Simulation summary

Formula & Symmetry & System & Theory & Remark & Result \\
\hline
β-molybdenum diboride & - & neutral molybdenum-site vacancy, 24-atom cell, Mo-rich & r2SCAN & - & energy of formation 3.36 eV \\
tetragonal Hf$_{2}$Pd & I4/mmm & (110)-oriented surface, 9.2 Å film & PBEsol & - & WF 3.98 eV \\
tetragonal BaTiO3 & P4mm & neutral Ti vacancy, 40-atom cell, from the pure elements & r²SCAN+D3(BJ)-ATM & - & energy of formation 15.77 eV \\
WSeTe & - & bismuth incorporated on the tungsten sublattice in a sheet, 1 in 12 & HSE06 & doubtful & EA 4.43 eV \\